According to r²SCAN with semicore states, an In atom (bonded to 5 O at 2.08 to 2.23 Å) in low-density amorphous structure of InGaZnO4 at 4.75 grams per cubic centimetre (quenched, defect-free, sample ID 5) (remark: such values missed their lab check, which had only other elements; a learned potential made the glass) has a ¹¹⁵In quadrupole coupling C_Q (eQV_zz/h) of 368 MHz.
According to r²SCAN, an In atom (bonded to 5 O; 3.72 Å from the defect) at an O vacancy (charge +2; the missing O was bonded to 1 In, 1 Ga and 2 Zn; nearest metals Zn at 2.3 Å, Zn at 2.3 Å, Ga at 2.9 Å, Ga at 3.2 Å and In at 3.7 Å) in amorphous 4:2:3 indium-gallium-zinc oxide (remark: such values missed their lab check, which had only other elements; a learned potential made the glass; includes a lasting rearrangement of the glass) has a ¹¹⁵In quadrupole coupling C_Q (eQV_zz/h) of 332 MHz and an EFG asymmetry parameter η of 0.66.